Simulation summary

Calculations on Rh(cyclo[C(CH2)CHCHCHCH])(chd)* → Rh(chd)* + cyclo[C(CH2)CHCHCHCH]* on Rh(211) (chd: 1,3-cyclohexadiene) with optB88-vdW//rev-vdW-DF2 (remark: the same calculation in rev-vdW-DF2 missed its lab check; a bond is so stretched that an adsorbate may be little more than its pieces; no saddle, as the path falls straight to the products) yield an energy of the proposed path's top above the adsorbed reactant of 0.08 eV.
With PBEsol, we obtain for silicon-doped rocksalt Al0.67Sc0.33N, dopant site fraction 6.25%, compensating cation-vacancy site fraction 2.08% (stress-free, one quasi-random Al28Sc16Si3N48 cell) (remark: the same calculation in r2SCAN+rVV10 missed its lab check) an energy relative to the wurtzite phase of 52.7 meV per formula unit.
Calculations on the P42/nmc tetragonal modification of Hf0.5Zr0.5O2 (clamped to the polar phase's (001) plane at -2% biaxial strain, in its own lowest orientation, one quasi-random Hf16Zr16O64 cell) with r2SCAN (remark: not checked against measurements) yield a shortest edge of the pseudocubic cell of 4.950 Å, a middle edge of the pseudocubic cell of 5.161 Å and a longest edge of the pseudocubic cell of 5.232 Å.
Calculations on a C atom (in C6H7; bonded to 3 H and C) of reacted Pt(MeCp)Me3 (split into C8H13Pt (on Si) and CH3 (on Si)) on bare Si(100), with buckled dimers (p(2×2)) (coverage 0.85 per nm²) with r2SCAN on r2SCAN+rVV10 geometries (remark: other products may be lower) yield a Bader charge of C (ground state) of -0.03 e, a Bader charge of C (with the core hole, counting its charge) of -1.08 e and an adsorbate's gain of Bader electrons with the core hole (which overstates the charge transfer) of 0.20.
Calculations on the gas-phase dissociative ionization e⁻ + Ta(NtBu)(NEtMe)2 → Ta(NEtMe)2⁺ (rearranged) + NtBu + 2 e⁻ with PBE0-D3(BJ)//ωB97X-D3(BJ) (remark: not checked against measurements; a ground state's spin is unsure) yield a thermochemical threshold energy at 0 K of 11.18 eV.
Calculations on a surface Co atom (bonded to 9 Co, and to C and Mo of the adsorbate; level with the adsorbate-free surface's top heavy atom) beside intact adsorbed Mo(CO)6 on bare Co(0001) surface (coverage 1.19 per nm²) with r2SCAN ΔSCF on r2SCAN+rVV10 geometries (remark: its lab check passed, but had no case like this; at best metastable, as a reacted form is lower; about the mean of a spin-split line) yield a core-level Co 2p3/2 binding-energy shift (relative to the substrate's own line) of -0.01 eV, an initial-state part of the Co 2p3/2 shift (relative to the substrate's own line) of -0.06 eV and a final-state (screening) part of the Co 2p3/2 shift (relative to the substrate's own line) of 0.05 eV.
Calculations on an O atom (bonded to 4 Zn at 1.88 to 2.11 Å) in amorphous Ga-Zn-O with Ga:Zn = 1:5 (defect-free, quenched sample 2) with r2SCAN with semicore states (remark: such values missed their lab check; a learned potential made the glass; the sign means little, as η is near 1) yield a quadrupole coupling C_Q of ¹⁷O of 2.00 MHz.
With ωB97M-V//ωB97X-D3(BJ), we obtain for CF2ICF2I⁺(g) dissociating from its rearranged geometry to CF2ICF2(g) and I⁺(g) (parent molecule: tetrafluoro-1,2-diiodoethane) (remark: not checked against measurements) a dissociation energy at 0 K of 2.91 eV.
Calculations on a silicon dangling bond back-bonded to one silicon and two germanium atoms near the interface of HfO2/SiO2 on Si0.75Ge0.25(001) biaxially strained to match silicon (0.6 Å into the Si0.75Ge0.25 from interface 4, the lower (001) face of Si0.75Ge0.25 against SiO2) with HISS (remark: one site in one model; one charge is only metastable; the same calculation in HSE06 failed its lab check on Si and SiC) yield a transition level above valence band of Si0.75Ge0.25 (+1/0) of -0.25 eV.
With HSE06 (relaxed in HSE06), we obtain for a peroxo species hosting self-trapped holes (charge state +2) in amorphous In-Ga-Zn-O (cation composition 3:1:1) (on atoms within a few Å of an O site at the top of the valence band, originally bonded to Zn at 1.87 Å, Ga at 1.92 Å, In at 2.03 Å) (remark: a learned potential made the glass; not checked against measurements, and a related check on crystals missed; one site in one model) an effective correlation energy U of -0.23 eV.
With r2SCAN, we obtain for a Ga atom (bonded to 4 O at 1.82 to 1.87 Å) in non-crystalline In–Ga–Zn oxide with [In]:[Ga]:[Zn] = 3:1:2 (defect-free, quenched sample 3) (remark: such values missed their lab check; a learned potential made the glass) a quadrupole coupling C_Q of ⁷¹Ga of 13.7 MHz and a field-gradient asymmetry η of 0.34.
With rev-vdW-DF2, we obtain for B2H6 adsorbed on Ru(0001)-(2×2)-O with 0.25 ML O in hcp hollows (coverage 0.99 per nm², intact) (remark: at best metastable, as a reacted form is lower in r2SCAN+rVV10) a shortest bond from adsorbate H to surface Ru of 1.79 Å.